At the r2SCAN+rVV10 level, orthorhombic In2Ge3Sb2 (Imm2) shows a formation energy from the elements of 0.01 eV per atom.
At the r2SCAN level, orthorhombic In3C2 (indium carbide) (Pmmm) shows a formation energy from the elements of 0.10 eV per atom.
At the r2SCAN level, orthorhombic VPdAu intermetallic (Pmmn) shows a formation energy from the elements of -0.24 eV per atom.
At the r2SCAN+rVV10 level, WSb2F (P4/nmm) shows a formation energy from the elements of -0.14 eV per atom.
According to r2SCAN, monoclinic In2Ta2O5 (indium tantalum oxide) (C2/m) has a formation energy from the elements of -2.19 eV per atom.
At the r2SCAN+rVV10 level, cubic Cs2HgTe (cesium mercury telluride) (Fm-3m) shows a formation energy from the elements of -0.94 eV per atom.
According to r2SCAN+rVV10, orthorhombic SiS3 (Pmma) has a formation energy from the elements of -0.41 eV per atom.
According to r2SCAN, monoclinic Cu3GeO5 (P2/m) has a formation energy from the elements of -1.07 eV per atom.
At the PBEsol level, tetragonal Co4Pd6Pt4Be intermetallic (I4/mmm) shows a formation energy from the elements of -0.14 eV per atom.
According to r2SCAN+rVV10, triclinic Pr2B4O8ICl (P1) has a formation energy from the elements of -2.84 eV per atom.
According to r2SCAN, orthorhombic LaMgSi2 (lanthanum magnesium silicide) (Cmcm) has a formation energy from the elements of -0.59 eV per atom.
At the r2SCAN+rVV10 level, orthorhombic Ga3S4 (gallium sulfide) (Cmcm) shows a formation energy from the elements of -0.78 eV per atom.